DFT results

Q: What does r2SCAN+rVV10 give for SiBiSe3 [#162]?
A: The calculated band gap is 0.92 eV.

Q: What does PBEsol give for Fe3PtCo2 [#65]?
A: The energy of formation is -0.02 eV/atom.